amorphous-phase InGaZnO4, O atom (bonded to 2 Ga and 2 Zn; 3.00 Å from the defect) at an O vacancy holding one H (charge +1; as H on metal; the missing O was bonded to 1 In and 3 Ga; nearest metals Ga at 2.0 Å, Ga at 2.3 Å, Ga at 2.4 Å, In at 2.5 Å and Ga at 3.7 Å); HSE06 on r2SCAN geometries (remark: such values missed their lab check; a learned potential made the glass); C_Q(¹⁷O): -4.64 MHz